Q: What does GGA-PBEsol give for RbLiSO<sub>4</sub> in F-43m?
A: The E<sub>f</sub> is -1.97 eV/atom.

Task: estimate the MACE-MPA-0 (machine-learned potential) result for Sr<sub>2</sub>IrSnN<sub>2</sub> in Pmmm.
Answer: E<sub>f</sub> -0.38 eV/atom

Q: What does OFR2 give for Mg<sub>2</sub>AuAg in Fm-3m (relaxed from Fm-3m)?
A: The E<sub>f</sub> is -0.41 eV/atom.

Task: estimate the GGA-PBEsol result for TiMoWAl in P4mm.
Answer: E<sub>f</sub> -0.20 eV/atom

Task: estimate the WC result for ScAlPAs in P3m1.
Answer: E<sub>f</sub> -0.67 eV/atom

Task: estimate the PET-OMat-S (machine-learned potential) result for Al<sub>8</sub>PAs<sub>7</sub> in R3m.
Answer: E<sub>f</sub> -0.50 eV/atom

Task: estimate the r²SCAN result for RbCsHgTe in F-43m.
Answer: E<sub>f</sub> -0.91 eV/atom

Q: What does r²SCAN give for LuMgTi<sub>4</sub>Co<sub>6</sub> in I4/mmm (remark: doubtful)?
A: The E<sub>f</sub> is -0.34 eV/atom.

Q: What does SevenNet-0 (machine-learned potential) give for HfTi<sub>3</sub>Ga<sub>2</sub>N<sub>2</sub> in P3m1?
A: The E<sub>f</sub> is -1.23 eV/atom.

Q: What does rSCAN give for ZrAuCuAl in F-43m (remark: doubtful: it includes the strain energy of another functional's geometry)?
A: The E<sub>f</sub> is -0.46 eV/atom.

Task: estimate the GGA-PBEsol result for Pb<sub>4</sub>GeTe<sub>5</sub> in Immm.
Answer: E<sub>f</sub> -0.30 eV/atom

Q: What does BLYP give for MgCd2SSe2 in P3m1?
A: The E<sub>f</sub> is -0.75 eV/atom.